{"formula": "tetragonal Ti2MoN3", "sg": "I4/mmm", "case": "at 4 GPa", "xc": "DFT-PBEsol", "theoretical Eg [eV]": 0.00}
{"formula": "cubic Cs3AlF6", "case": "+1% uniaxial strain along [110]", "xc": "DFT (r2SCAN)", "theoretical Eg [eV]": 7.37}
{"formula": "orthorhombic W2MoO9", "sg": "Cmmm", "case": "+2.4% uniaxial strain along [010], other dimensions held", "xc": "HSE06@PBE", "theoretical Eg [eV]": 1.82}
{"formula": "KH2PO3S", "sg": "Cm", "case": "+2% biaxial strain in the (100) plane", "xc": "DFT-PBEsol", "theoretical Eg [eV]": 4.55}
{"formula": "TaNbC2", "sg": "Imma", "xc": "DFT (LDA)", "theoretical Eg [eV]": 0.00}
{"formula": "orthorhombic TaMoSe4", "sg": "Pmmn", "xc": "DFT (LDA)", "theoretical Eg [eV]": 0.00}
{"formula": "monoclinic ordered Sn0.25Si0.75O2", "sg": "P2/m", "case": "Pm order", "xc": "DFT-PBEsol", "theoretical Eg [eV]": 3.01}
{"formula": "In3GaPSb3", "sg": "Pmm2", "case": "+2.4% uniaxial strain along [001]", "xc": "DFT-PBE", "theoretical Eg [eV]": 0.00}
{"formula": "rhombohedral VAl3O6", "sg": "R3", "case": "+2% biaxial strain in the (0001) plane", "xc": "mBJ", "theoretical Eg [eV]": 0.00}
{"formula": "Sr2VSbO6", "sg": "P4/mmm", "xc": "LAK", "theoretical Eg [eV]": 0.00}
{"formula": "trigonal AuSb2GaTe5", "sg": "P-3m1", "case": "+1.5% shear strain between [0001] and [1-100]", "xc": "DFT (LDA)", "theoretical Eg [eV]": 0.00}
{"formula": "TiNiGeSi", "sg": "Pm", "case": "+1% uniaxial strain along [100]", "xc": "DFT-PBEsol", "theoretical Eg [eV]": 0.00}
{"formula": "trigonal YIn3Ga2N6", "sg": "P3m1", "case": "on the lattice of YSc3Ga2N6", "xc": "r²SCAN0", "theoretical Eg [eV]": 3.11}
{"formula": "tetragonal Co3NiSi8", "sg": "I4/mmm", "case": "+2.25% biaxial strain in the (001) plane, other dimensions held", "xc": "DFT-PBE", "theoretical Eg [eV]": 0.00}
{"formula": "trigonal ordered WS1.5Se0.5", "sg": "P3m1", "xc": "HSE06@PBE", "theoretical Eg [eV]": 1.28}
{"formula": "monoclinic Pt2CuAl5", "sg": "Pm", "case": "+3% biaxial strain in the (010) plane, other dimensions held", "xc": "DFT (r2SCAN)", "theoretical Eg [eV]": 0.00}